DFT results

crystal, space group, case, method, formation energy per atom [eV atom⁻¹], experiment
monoclinic ScBiS3, P2_1/m, -, r²SCAN, -1.26, -
monoclinic Cr3Fe2Ag4Li3O16, Cm, -, r²SCAN+U, -1.43, -
tetragonal CuCo4Nb3Ti2Ge4Si, I-4m2, -, r²SCAN, -0.54, -
monoclinic RuTa2KTe3, Pm, -, vdW-DF3-opt2, -0.46, -
orthorhombic InCsSb4, Pnma, -, r²SCAN, -0.34, -
rhombohedral Bi2Te3, R-3m, -, vdW-DF-cx, -0.22, "formation enthalpy = -78.7 kJ/mol (hexagonal, 298 K)"
tetragonal CrPdLiO4, P4_122, -, r²SCAN+U, -1.68, -
monoclinic W2SnO8, P2/c, -, r²SCAN, -2.12, -
wolframite-type WMgO4, -, -, r²SCAN+U, -2.60, "formation enthalpy = -1533.9 kJ/mol (monoclinic, 298 K)"
Bi12PbO20 sillenite, -, -, HSE06, -1.07, -
rhombohedral Ag4SrSb2, R-3m, -, r²SCAN+rVV10, -0.36, -
Tl2MgNiAl14F48, R3m, -, r²SCAN, -3.68, -
cubic RuSc2Si, Fm-3m, -, r²SCAN, -0.62, -
Ti2Be3Ge, P63/mmc, -, r²SCAN, -0.37, -
trigonal Sc2LiO3, P-3m1, -, r²SCAN, -3.15, -
tetragonal HgAuAg, I4mm, -, r²SCAN+rVV10, 0.01, -
monoclinic CuRb3O2, P2_1/c, -, r²SCAN+U, -1.18, -
tetragonal GaCoIr2, I4/mmm, ISPIN = 1, r²SCAN, -0.08, -
tetragonal Mg5SiSb, P4/mmm, -, r²SCAN, -0.07, -
Ta2Mo4C3N3, Cm, -, r²SCAN, -0.64, -
tetragonal FeSc2, I4/m, ISPIN = 1, r²SCAN, 0.14, -
monoclinic La3CaC6, C2, -, r²SCAN, -0.25, -
trigonal Sn2BaTe3, P-3m1, -, r²SCAN+rVV10, -0.83, -
La3BeTiS7, P63, -, r²SCAN, -2.08, -
PdRe2O8, C2/c, -, vdW-DF3-opt2, -1.41, -
C15 Ni2Y, -, -, r²SCAN, -0.37, -
cubic In2O3, -, -, r²SCAN, -1.85, formation enthalpy = -926 kJ/mol (bixbyite)
orthorhombic V6Ir5AlO24, Imm2, -, r²SCAN+U, -1.86, -
Sc2NSe, P63/mmc, -, r²SCAN, -1.93, -
NiPtS2, Pmna, -, r²SCAN+rVV10, -0.48, -
Li8Ti3TaN8, P-3m1, -, r²SCAN, -1.19, -
tetragonal AgLaOS, P4/nmm, -, r²SCAN, -2.23, -